{"formula": "cubic diamond (C)", "case": "N–Sn defect pair (N_{C}–Sn_{C}), charge 0, spin 1/2, about Cs symmetry, nucleus: C with 4 C at 1.53 to 1.54 Å, 3.72 Å from the atom with the most spin, mean of 2 alike", "xc": "DFT-HSE06", "¹³C isotropic hyperfine parameter a_iso [MHz]": 13.2, "¹³C anisotropic hyperfine parameter b (A∥ = a + 2b) [MHz]": 1.25, "net spin within the atom's Voronoi cell [electrons]": 0.010, "spin-up minus spin-down s occupation in the atom's PAW sphere [electrons]": 0.002, "net p-electron spin within the atom's projector augmented-wave sphere [electrons]": 0.005}